Simulation summary

rhombohedral HgZnSeTe (R3m, no. 160) (-1% (10-10) biaxial strain) was studied in DFT-LDA (remark: without LO-TO splitting), where its highest Γ-point phonon frequency equals 187 cm-1.